{"compound": "rock salt-type Al0.67Sc0.33N:Mg,Si (2.08% Mg, 2.08% Si, relative to all cations)", "system": "stress-free, one quasi-random Al30Sc16SiMgN48 cell", "method": "r2SCAN+rVV10", "effective coordination number of Si": 6.0, "mean bond length of Si [Å]": 1.970, "effective coordination number of N": 5.8, "mean bond length of N [Å]": 2.093}
{"compound": "an N vacancy with added 2 H near the interface of Al2SiO5 on GaN(0001)", "system": "1.5 Å into the GaN from interface 1, the Ga face, (0001), of GaN against Al2SiO5", "method": "HSE", "remark": "one site in one model; a metastable level; its depth differs with its charge; this method missed its lab check", "transition level above valence band of GaN (+1/0) [eV]": 3.17, "transition level above valence band of GaN (0/-1) [eV]": 3.05}
{"compound": "GaF3(01-12) (6-fold coordinated site)", "system": "reaction Ga(HCOO)2* + F* → Ga vacancy + GaF(HCOO)2(g) at a top Ga atom (originally bonded to 6 F), 2.01 nm² cell", "method": "ωB97M-V//r2SCAN+rVV10", "remark": "not checked against measurements; a state may be metastable", "desorption energy of the etch product [eV]": 5.43}
{"compound": "bare In0.5Ga0.5As(110)", "system": "O atom (bonded to H and O, and to Ga of the surface) of intact adsorbed H2O2, coverage 0.69 per nm²", "method": "r2SCAN+rVV10", "remark": "the alloy is an ordered stand-in; at best metastable, as a reacted form is lower", "bond length O-H [Å]": 0.99, "bond length O-O [Å]": 1.45, "bond length O-Ga (to the surface) [Å]": 2.15, "height above the adsorbate-free surface's top heavy atom [Å]": 1.0}
{"compound": "Se substituted for the threefold N of a dangling bond backed by two Si and one Ga, near the interface of Si3N4 with the polar faces of GaN", "system": "1.4 Å into the amorphous Si3N4 from interface 1, the Ga face, (0001), of GaN against Si3N4", "method": "HSE", "remark": "one site in one model; not checked against measurements", "passivation reaction energy (negative if exothermic) exchanging atoms with trigonal Se and N2 molecules (Fermi level at mid-gap of GaN) [eV]": -0.44}
{"compound": "beta-Ga2O3", "space_group": "C2/m", "system": "Se on O's site, on the O site with 4 Ga neighbours at a mean 2.01 Å, net spin 0 μB at charge +4 and 1 μB at charge +3, in a metastable form at charge +3", "method": "HSE", "remark": "it has rearranged away from the named sites; one charge is never the lowest (negative U); an unsure charge correction; the host also self-traps holes; from an extrapolated curve; such barriers missed their lab check, and real ones can be far lower", "Marcus capture barrier (hole capture at charge +3) [eV]": 0.01}
{"compound": "tetragonal hafnium orthosilicate", "space_group": "I41/amd, #141", "system": "magnesium substitutional on silicon", "method": "r2SCAN with HSE06 band edges + a polaron self-interaction correction", "remark": "such peaks were too low in GaN", "emission peak if radiative (electron capture at charge -1) [eV]": 4.00}
{"compound": "SiH3Cl* → SiH3* + Cl* on Br-precovered, Si-terminated Mo3Si(110) (7.4 Br/nm²)", "system": "1.35 nm² cell", "method": "RPBE//rev-vdW-DF2", "remark": "the layer rearranges into a higher form than its reference, and a lower one may exist; the reactant is unbound in this method, so this means little", "activation barrier from the adsorbed reactant [eV]": 2.27}
{"compound": "monoclinic zirconium dioxide", "system": "vacancy–strontium complex (Va_O–Sr_Zr), in its lowest form at each charge", "method": "DD-r2SCAN", "remark": "not checked against measurements", "relaxation volume (charge -2, Fermi level at the valence band top) [Å³]": 10.6, "relaxation volume (charge -2, Fermi level at the conduction band bottom) [Å³]": 10.0, "slope of the formation energy with tensile biaxial strain in the (001) plane (charge -2, Fermi level at the valence band top) [meV/%]": -258, "slope of the formation energy with tensile strain under uniaxial stress along [100] (charge -2, Fermi level at the valence band top) [meV/%]": -115}
{"compound": "reaction TiBr* → Ti* + Br* on Si/Ti-terminated C54-TiSi2(131) (axes a < b < c)", "method": "r2SCAN+rVV10//rev-vdW-DF2", "remark": "the same calculation in rev-vdW-DF2 missed its lab check", "activation barrier from the adsorbed reactant [eV]": 0.79}
{"compound": "cubic scandia", "system": "nitrogen–fluorine complex (N_O–F_O), in its lowest form at each charge", "method": "r²SCAN", "remark": "the supercell may bias an open shell's anisotropy; not checked against measurements", "slope of the formation energy with tensile biaxial strain in the (001) plane (charge +1, Fermi level at the valence band top, minimum over orientations) [meV/%]": -62, "slope of the formation energy with tensile biaxial strain in the (001) plane (charge +1, Fermi level at the valence band top, maximum over orientations) [meV/%]": -17, "slope of the formation energy with tensile strain under uniaxial stress along [110] (charge +1, Fermi level at the valence band top, minimum over orientations) [meV/%]": -36, "slope of the formation energy with tensile strain under uniaxial stress along [110] (charge +1, Fermi level at the valence band top, maximum over orientations) [meV/%]": 1}
{"compound": "single Cu adatom on Cl-covered Co(0001) (θ_Cl = 0.25 ML)", "method": "RPBE", "remark": "a lower site may have been missed; the added element's arrangement is assumed", "distance to the nearest Cl atom (at the easiest hop's saddle) [Å]": 2.23, "height above the clean surface's outermost atom (at the easiest hop's saddle) [Å]": 0.03, "Bader charge (at the easiest hop's saddle) [e]": 0.27, "magnitude of its Hirshfeld spin moment (at the easiest hop's saddle) [μB]": 0.03}